Zn4ZrP2As2 in P4/mmm, neutral P-on-Zn antisite, 36-atom cell | PBEsol | electronic density of states near the Fermi level (within about 0.4 eV): 0.222 states/eV per atom
trigonal HfNbS4 in P-3m1, no. 164, neutral S-site vacancy (V_S) (next to 3 Hf), 24-atom cell | PBE+D3(BJ) | electronic density of states near the Fermi level (within about 0.4 eV): 0.518 states/eV per atom
hexagonal AlAu2Mg in P63/mmc, no. 194, Ga on the Al site (Ga_Al), 1 in 8 | r2SCAN | electronic density of states near the Fermi level (within about 0.4 eV): 0.204 states/eV per atom
trigonal ordered NbS1.5Se0.5 in P3m1, no. 156 | r2SCAN+D3(BJ) (remark: doubtful) | electronic density of states near the Fermi level (within about 0.4 eV): 0.669 states/eV per atom